- clean Mo(110), reaction Hf(NMe2)4 → C8H23HfN4* + H* (by C-H scission; Hf(NMe2)4 = tetrakis(dimethylamido)hafnium) at a full inhibitor layer of ethanol (bound by EtOH → C2H5O* + ½ H2; 5.9 per nm²), less one molecule per cell,, 1.54 nm² cell: r2SCAN+rVV10 (remark: not checked against measurements; the reference layer relaxed to a lower form) apparent barrier (transition state vs. separated reactants) 0.46 eV, Ea from the adsorbed state 1.12 eV, change in transition-state energy on inhibition, inhibited minus uninhibited, most favourable site on each surface 3.70 eV, reaction energy from the separated reactants to the adsorbed products -0.60 eV
- pair of neutral Ni and Ag atoms in vacuum, lowest electronic state found, relative to the separate atoms: scalar-relativistic Hartree-Fock (remark: not checked against measurements) interaction energy at a separation of 1.3 Å 40.46 eV, interaction energy at a separation of 1.4 Å 26.61 eV, interaction energy at a separation of 1.5 Å 17.66 eV, interaction energy at a separation of 1.6 Å 11.74 eV, interaction energy at a separation of 1.8 Å 5.097 eV, interaction energy at a separation of 2 Å 2.121 eV
- a-Ta2O5 with a surface OH coverage of 4.7 per nm², reaction O-H* + MoO2Cl2 → O-MoO2Cl* + HCl at a full inhibitor layer of ethanol (bound by EtOH + OH* → C2H5O* + H2O; 4.7 per nm²), less one molecule per cell,, 1.27 nm² cell: ωB97M-V//r2SCAN+rVV10 (remark: not checked against measurements; one patch of a glass that a learned potential made; the slab has a lower form) E(separated products) − E(separated reactants) 0.02 eV
- Cl-loss channel forming ReO3⁻ in DEA to gaseous ReO3Cl: B2GP-PLYP-D3(BJ)//ωB97X-D3(BJ) (remark: not checked against measurements) Eth (thermochemical, 0 K) 0.98 eV
- amorphous Al2O3 with 7.2 OH per nm², N atom (in NH2; bonded to 2 H, and to O of the surface; accepting an H bond from O) of reacted NH (turned into NH2 (with H from the slab, on O)), coverage 0.90 per nm²: HSE06 ΔSCF on r2SCAN+rVV10 geometries (remark: not checked against measurements; one small patch, and a learned potential made the glass; the surface is metastable, as it has a lower form; other products may be lower) N 1s core-level shift with respect to N bound to 3 H atoms in gaseous NH3 0.49 eV
- amorphous Ga-Zn oxide (Ga:Zn = 1:5), Zn atom (neighbours O at 1.91 and 1.91 Å; nearest metal Zn at 2.61 Å; 2.23 Å from the defect) with the most spin in its sphere at an O vacancy holding one H (charge 0; as H on metal; the missing O was bonded to 4 Zn; nearest metals Zn at 1.7 Å, Zn at 2.1 Å, Zn at 2.2 Å, Zn at 2.7 Å and Ga at 3.2 Å): HSE06 on r2SCAN geometries (remark: a learned potential made the glass; it may ionize in a larger cell; this form is never the stable one in HSE06) Ns↑ − Ns↓ in the atom's PAW sphere 0.124 electrons, p-projected spin density integrated over the atomic PAW sphere 0.056 electrons, d-orbital spin population in the atom's PAW sphere 0.003 electrons
- α-cristobalite SiO2(101) with a surface NH2 density of 4.9 nm⁻², butanethiol adsorbed, 1.63 nm² cell, gas at 10 Pa: transition-state theory on HSE06-D3(BJ)//r2SCAN+rVV10 (remark: not checked against measurements; the slab has a lower form; the surface is metastable, as it has a lower form) log10 of the equilibrium fractional coverage of the molecular (non-dissociated) precursor state at 250 °C, ignoring its reactions -6.8
- gas-phase dissociation SH(OMe)⁻ → SH⁻ + OCH3: ωB97M-V//ωB97X-D3(BJ) (remark: not checked against measurements) E_diss at 0 K 0.47 eV
- first TS of the aqueous Ga(OH)2(H2O)-AsH2 + H3PO4 reaction (Ga-As bond breaking, cluster model of GaAs), 6 further explicit waters, etchant at 1 mol/L, a path on which the metal first binds the new group; at this point: Ga-O forms: B3LYP-D4/C-PCM Ga–As distance to the leaving group 2.410 Å, imag. freq. (abs. value) 54 cm^-1, length of the forming Ga–O bond 2.643 Å, ∠(incoming group···central atom–leaving group) 82 degrees
- slab model of the orthorhombic Pca21 HfO2 (001) surface (free-standing, 2 cation layers), polar axis c, 1×2 cell, with 1 × (O²⁻ added on the positive face and O²⁻ taken off on the negative face) per 52 Å² cell, faces named by its polarization as cut: one-shot HSE06 on r2SCAN+rVV10 orbitals and geometries (remark: not checked against measurements) relative energy of the parent bulk polymorph, referenced to bulk monoclinic P21/c 71.9 meV per cation
- beta-silicon nitride, phosphorus-on-silicon substitution (PSi), net spin 1 μB at charge 0 and 0 μB at charge -1, in a metastable form at charge 0: HISS (remark: one charge is never the lowest (negative U); it has rearranged away from the named sites; one vibration describes it poorly; from an extrapolated curve; such barriers missed their lab check, and real ones can be far lower) classical hole capture barrier at charge -1 from the configuration coordinate diagram 0.62 eV
- CaPtIn in Pnma, r2SCAN structure, axes b < a < c: DFT-PBEsol ρλ along the a axis at constant λ 18.9 ×10⁻¹⁶ Ω m², ρλ along the b axis at constant λ 11.7 ×10⁻¹⁶ Ω m², (ρ₀λ)_c, constant mean free path 23.7 ×10⁻¹⁶ Ω m², ρ·λ (constant-MFP model, with ρ taken as 3/Tr σ) 16.6 ×10⁻¹⁶ Ω m²